Crystal & Space group & System & Method & Result & expt. \\
\hline
GaClBr$_{2}$ & P1 & lattice parameters set to InClBr$_{2}$ values & HSE06+D3(BJ) & calculated smallest direct gap 3.605 eV & - \\
GaSb$_{2}$O$_{4}$Br & P4/mmm & lattice parameters set to InSb$_{2}$O$_{4}$Br values & hybrid DFT (HSE06) & calculated smallest direct gap 2.473 eV; median energy of optical transitions 6.757 eV & - \\
hollandite TiO2 & I4/m & - & GW (G0W0@r2SCAN) & calculated smallest direct gap 4.332 eV & TiO2 (anatase, I41/amd): smallest direct gap 3.5 eV \\
MgCd2Zn2O5 & R3m & +2% biaxial strain in the (10-10) plane, other dimensions held & HISS & calculated smallest direct gap 2.562 eV; total energy per atom referenced to zero strain 9.823 meV/atom; average in-plane stress (tensile positive) 5.679 GPa & - \\
K$_{2}$Li$_{4}$BiSb & Pmm2 & [001] axis strained uniaxially by -0.75% & M06-SX & calculated smallest direct gap 1.047 eV & - \\
Rb$_{2}$InSbTe$_{4}$ & P2/m & - & hybrid DFT (HSE06) & calculated smallest direct gap 1.390 eV & - \\
HfSi2GeO8 & Cmm2 & at 4.5 GPa & WC & calculated smallest direct gap 2.793 eV & - \\
As$_{4}$Se$_{3}$Te$_{3}$ & Cm & - & rVV10 & calculated smallest direct gap 0.169 eV & - \\
Ba3Sn2O7 & Cmmm & - & DD-RSH-CAM & calculated smallest direct gap 4.931 eV & - \\
CdAl2S4 & P-42m & on the lattice of MgAl2S4 & hybrid DFT (HSE06) & calculated smallest direct gap 3.781 eV & unstrained CdAl2S4 (tetragonal, I-4): band gap 4.2 eV (approximate) \\
germanium(IV) bromide (GeBr$_{4}$) & I-42m & lattice parameters set to SiBr$_{4}$ values & HSE06+D3 & calculated smallest direct gap 4.517 eV & - \\
InAl3Sb2P2 & P3m1 & +0.5% uniaxial strain along [1-100] & hybrid DFT (HSE06) & calculated smallest direct gap 0.784 eV; total energy per atom referenced to zero strain 0.196 meV/atom; uniaxial stress σ (positive in tension) 0.482 GPa & - \\